crystal & system & theory & remark & O 1s core-level binding energy shift relative to the O average in the defect-free film [eV] \\
\hline
amorphous In-Ga-Zn-O (In:Ga:Zn = 4:2:3) & O atom (neighbours Ga at 1.79 Å (which has 4 O), Zn at 1.90 Å (4 O), Zn at 1.90 Å (4 O); 3.62 Å from the defect) at an O vacancy holding one H (charge -1; as H on metal; the missing O was bonded to 1 In, 1 Ga and 1 Zn; nearest metals Ga at 1.8 Å, Zn at 2.5 Å, In at 2.6 Å, Zn at 3.0 Å and In at 3.5 Å) & LAK ΔSCF on r²SCAN geometries & not checked against measurements; a learned potential made the glass; it may ionize in a larger cell; metals trap two of the electrons, and in HSE06 such forms are almost never as stable as charge +1; without the cell's charged background, about 0.2 eV higher per unit of positive charge & -0.48 \\